According to PBE, W2MoO9 (Cmmm) (-1.6% uniaxial strain along [001]) (remark: doubtful) has a conduction-band effective mass of 0.23 mₑ.

At the GFN1-xTB (tight binding) level, Mo$_4$Se$_7$Te (#6) (under biaxial strain of +4.5% in the (001) plane) (remark: doubtful: it relaxed to a cell whose proportions differ from the given one's by over 8%) shows a conduction-band effective mass of 0.95 mₑ.

At the LDA (VWN) level, InAl4N5 (R-3m) (-2.25% biaxial strain in the (0001) plane) shows a conduction-band effective mass of 0.54 mₑ.

According to PBEsol, TiWO5 (I4mm) (remark: doubtful) has a conduction-band effective mass of 0.37 mₑ.

At the PBE level, 4H-ZnS shows a conduction-band effective mass of 0.17 mₑ. In the lab, ZnS (phase not stated) shows an electron mass of 0.27 m_e (300 K, zincblende and wurtzite not distinguished).

According to r²SCAN+rVV10, W$_2$MoS$_6$ (#156) has a conduction-band effective mass of 0.65 mₑ.

According to GLLB-SC, rutile SnO$_2$ (#136) has a conduction-band effective mass of 0.25 mₑ. In the lab, it shows an electron mass of 0.3 m_e (density-of-states).

At the PBE level, LaYAl$_2$O$_6$ (#44) shows a conduction-band effective mass of 0.84 mₑ.

According to PBE, In2GaAl3As6 (Cm) has a conduction-band effective mass of 0.04 mₑ.

At the LDA level, a 2D sheet of SbNbC$_2$ shows a conduction-band effective mass of 0.27 mₑ.

According to RPBE, In2O3 (P3121) (-1% biaxial strain in the (11-20) plane) has a conduction-band effective mass of 0.13 mₑ. As measured, unstrained In2O3 (Ia-3) has an electron mass of 0.3 m_e (density-of-states).

According to SCAN, MgLaLuO$_4$ (#107) has a conduction-band effective mass of 0.55 mₑ.

At the mBJ level, SiGe$_5$N$_8$ (#6) (uniaxial [001] strain of +0.75%) shows a conduction-band effective mass of 0.33 mₑ.

At the r2SCAN level, KAlTi2O6 (P4/mmm) shows a conduction-band effective mass of 0.46 mₑ.

According to PBE, Ge$_3$Si$_3$N$_8$ (#166) (under biaxial strain of +1% in the (0001) plane) (remark: doubtful) has a conduction-band effective mass of 0.32 mₑ.

According to LAK, a sheet of Ge2SSe (remark: doubtful) has a conduction-band effective mass of 0.17 mₑ.

At the rev-vdW-DF2 level, Sn3PtSe8 (C2/m) (+1% biaxial strain in the (001) plane) shows a conduction-band effective mass of 0.36 mₑ.

According to PBE, CsPbIClBr (#47) (+4.5% shear deformation between [010] and [100]) has a conduction-band effective mass of 0.19 mₑ.

At the PBE level, LiSrHfBiO6 (F-43m) shows a conduction-band effective mass of 0.37 mₑ.

At the LDA level, Pb$_2$BiNbO$_6$ (#25) shows a conduction-band effective mass of 0.50 mₑ.

At the PBE level, Al2 Ga1 In1 O6 (R3, No. 146) shows a conduction-band effective mass of 0.28 mₑ.

At the vdW-DF2 level, Zn$_2$TiSnO$_6$ (#146) shows a conduction-band effective mass of 1.29 mₑ.

According to PBE, InGaN$_2$ (#8) has a conduction-band effective mass of 0.07 mₑ.

At the PBE level, In$_4$GaAl$_2$P$_7$ (#160) (uniaxial [0001] strain of -2%) shows a conduction-band effective mass of 0.15 mₑ.